{"compound": "Ba₅(BO₃)₃Br", "space_group": "P6₃", "method": "r2SCAN+rVV10", "mean atomic volume [Å³/atom]": 18.1}
{"compound": "LiCd₂InS₄", "space_group": "P2/m", "method": "DFT-r2SCAN", "mean atomic volume [Å³/atom]": 23.8}
{"compound": "KCr₂₂S₃₆", "space_group": "P1̄", "method": "DFT-r2SCAN", "mean atomic volume [Å³/atom]": 19.9}
{"compound": "Na₂LaNiAl₂₁O₃₅", "space_group": "P1̄", "method": "DFT-r2SCAN", "mean atomic volume [Å³/atom]": 10.2}
{"compound": "RaThO₃", "space_group": "Pm3̄m", "method": "r2SCAN+rVV10", "mean atomic volume [Å³/atom]": 19.2}
{"compound": "Al₂SnSe₂S₂", "space_group": "C2/c", "method": "DFT-PBEsol", "mean atomic volume [Å³/atom]": 23.5}
{"compound": "CsY₃F₁₀", "space_group": "Fm3̄m", "method": "r2SCAN+rVV10", "mean atomic volume [Å³/atom]": 14.1}
{"compound": "Ba₂₆TmO₂₆N", "space_group": "I4mm", "method": "r2SCAN0", "mean atomic volume [Å³/atom]": 20.8}